Si (C2/m), +3% biaxial strain in the (001) plane / r²SCAN / maximum distance from Si to its first-shell neighbors: 2.450 angstrom / out-of-plane strain normal to (001): -1.738 %
KNaMg2Si4O10F2 (C2/m), -1.5% uniaxial strain along [100] / r²SCAN / maximum distance from Si to its first-shell neighbors: 1.645 angstrom / ⟨ε<sub>⊥</sub>⟩: 0.375 %
CoZr<sub>2</sub>Si<sub>2</sub> (C2/m), -3% strain applied along the [100] axis / r²SCAN / maximum distance from Si to its first-shell neighbors: 2.845 angstrom / ⟨ε<sub>⊥</sub>⟩: 0.858 %
Cu<sub>2</sub>SiSe<sub>3</sub> (Imm2), at a pressure of 2 GPa / r²SCAN / maximum distance from Si to its first-shell neighbors: 2.407 angstrom / volumetric change: -2.569 %